{"compound": "rhombohedral Sb", "space_group": "No. 166", "method": "PET-OMat-S (machine-learned potential)", "energy relative to the Pm3̄m phase [meV atom⁻¹]": -56.71}
{"compound": "PbHfO₃", "space_group": "No. 99", "method": "SevenNet-l3i5 (machine-learned potential)", "energy relative to the Pm3̄m phase [meV atom⁻¹]": -22.15}
{"compound": "YAP (YAlO₃)", "method": "GGA-PBEsol", "remark": "doubtful", "energy relative to the Pm3̄m phase [meV atom⁻¹]": -131.5}
{"compound": "tetragonal PbTiO3", "space_group": "P4mm", "method": "GGA-PBE", "energy relative to the Pm3̄m phase [meV atom⁻¹]": -43.78}